formula & case & method & remark & result \\
\hline
Si-terminated NiSi2(111) with F at the transition state for inward diffusion & θ_F = 9.8 nm⁻² (5 atoms/cell), least-bound adatom between its lowest on-surface minimum and its lowest subsurface minimum at depth ≤ 2.58 Å, rest of the adlayer still adsorbed & rev-vdW-DF2 & the saddle leads to a state with another adatom moved & vibrational frequency of F in the fixed host (lower of two modes across the path) 197 cm⁻¹; vibrational frequency of F in the fixed host (higher of two modes across the path) 367 cm⁻¹ \\
excess fluorine atom in a-TaC & in one cell, at the highest saddle of the easiest endless path, with nearby atoms Ta 2.13, Ta 2.16, C 2.27, Ta 2.27, C 2.32, Ta 2.34, Ta 2.67 Å away & r2SCAN & a learned potential made the glass; no mode is imaginary here, as the unstable one also moves the host & vibrational frequency of F in the fixed host (lowest of three modes) 131 cm⁻¹; vibrational frequency of F in the fixed host (middle of three modes) 383 cm⁻¹; vibrational frequency of F in the fixed host (highest of three modes) 518 cm⁻¹ \\